CaSiO3 (112) surface (space group Imma) by r²SCAN -> E_surf 1.07 J/m²
Li2CdGe (100) surface (space group Fm-3m) by r2SCAN+D4 -> E_surf 0.83 J/m²
NaOsO3 (space group R-3), (0001) surface by r²SCAN -> E_surf 0.35 J/m²
TiTa2W2B4C3 (10-13) surface (space group P-6m2) by GGA-PBEsol -> E_surf 3.48 J/m²
MgZn2Se3 (space group Cc), (33-1) surface by r²SCAN -> E_surf 0.46 J/m²
Zr6Nb3C2N7 (10-11) surface (space group R-3m) by r²SCAN -> E_surf 2.22 J/m²
VS (11-20) surface (space group P63/mmc) by r²SCAN -> E_surf 1.31 J/m²
Mn2Fe2Co (0001) surface (space group R-3m) by r²SCAN -> E_surf 2.31 J/m²
LiTaNb2N4 (101) surface (space group Pbcn) by r²SCAN -> E_surf 2.28 J/m²
VSBr (space group Pmmn), (013) surface by r2SCAN+rVV10 -> E_surf 0.19 J/m²
Ni2B (112) surface (space group I4/mcm), no spin by r²SCAN -> E_surf 2.51 J/m²
VSn2 (111) surface (space group Fddd) by GGA-PBEsol -> E_surf 1.21 J/m²